Simulation summary

## As1 Te3 (R3̄m, No. 166)
r²SCAN+rVV10 results
calculated VBM–CBM gap: 0.2 eV

## Sc5Se6S2 (P21)
r2SCAN results
ρ: 4.03 g/cm^3
signed distance to the hull of all other phases (positive above): 96 meV/atom
cohesive energy: 5.03 eV/atom
D(EF): 0.40 per eV per atom

## B3 F1 N2 O1 (Pnma, No. 62)
r²SCAN+rVV10 results
shear modulus G: 36 GPa
elastic modulus: 91 GPa

## F1 Pb26 Rb1 Se26 (I4mm, No. 107)
HSEsol results
calculated VBM–CBM gap: 0.7 eV

## Bi2 O4 Pb2 Te1 (I4/mmm, No. 139), orbitals: Bi O Pb Te
r²SCAN+rVV10 results
O p contribution to the monolayer conduction band minimum: 3 %
Pb s-orbital character of the CBM in the freestanding monolayer: 1 %
Pb p contribution to the monolayer conduction band minimum: 9 %
Te s-orbital character of the CBM in the freestanding monolayer: 8 %
Te p contribution to the monolayer conduction band minimum: 0.00 %

## La9 O20 (Cm, No. 8)
r2SCAN results
calculated VBM–CBM gap: 0.1 eV

## ZnSnF6 (R-3)
r2SCAN results
magnetization M: 0.0 μB per atom

## Ag1 Se4 Ta2 (Pmc2₁, No. 26)
r2SCAN results
maximum magnetic moment on an individual atom: 0.26 μB
saturation magnetization: 0.00 T
magnitude of the spin polarisation of the Fermi-level density of states: 0.00 %
magnetic energy difference ΔE = E_other − EFM (lowest-energy other order): -21 meV per magnetic atom

## Se5 Sn2 Zn1 (P1̄, No. 2)
r²SCAN+rVV10 results
shear modulus G: 23 GPa
elastic modulus: 59 GPa

## (202̄1) C5 Hf1 Mo3 Sc1 surface (P6₃mc, No. 186)
r2SCAN results
surface energy σ: 2.6 J/m2

## Hf4Pt4InSn3 (P-43m)
r2SCAN results
cell volume per atom: 21 Å^3/atom

## (001) In1 La2 Rh2 surface (P4/mbm, No. 127)
r2SCAN results
molecular CH₄ adsorption energy (DFT, r2SCAN): -0.15 eV

## Cu1 Mg1 O6 Ti2 (P1̄, No. 2)
r²SCAN+U results
formation energy from the elements: -2.8 eV/atom

## (0001) N1 O1 Ti4 surface (P3̄m1, No. 164)
r2SCAN results
surface energy σ: 1.8 J/m2

## (010) Ge7 Hf1 Sc2 Te12 surface (C2/m, No. 12)
r²SCAN+rVV10 results
surface energy σ: 0.4 J/m2

## CsTaN2 (I-42d), (101) surface
r²SCAN+rVV10 results
remark: may be polar
surface energy σ: 1.5 J/m2